Formula & Symmetry & System & Theory & Remark & Effective mass of electrons [m_e] \\
\hline
ScGa3O6 & R3 & - & AM05 & - & 0.31 \\
Mo3WO12 & P1 & - & PBE+rVV10L+U & - & 0.82 \\
As$_2$Si$_3$O$_9$ & P6$_3$/m & 2D sheet, number of layers: 2 & PBE+D3(BJ) & - & 4.85 \\
In2Al3As2P3 & Cm & - & GGA-PBEsol & - & 0.33 \\
YAl$_4$N$_5$ & Immm & - & DFT-LDA & - & 0.44 \\
LaBr2Cl & Pm & - & GGA-PBE & doubtful & 6.15 \\
YGe$_2$TaO$_8$ & I-4 & - & vdW-DF-C09 & - & 1.15 \\
Pb3BiSb5Te12 & - & sheet & GGA-PBEsol & - & 0.09 \\
B$_6$P$_5$N & P31m & - & GGA-PBEsol & - & 0.33 \\
InAlGaN3 & Cc & - & GGA-PBE & - & 0.19 \\
Sn$_3$Se$_2$S$_4$ & P-1 & 2D sheet, thickness 1 layer & r²SCAN+D3(BJ)-ATM & doubtful & 0.36 \\
LiBiI$_4$ & Imma & - & r2SCAN meta-GGA & - & 0.39 \\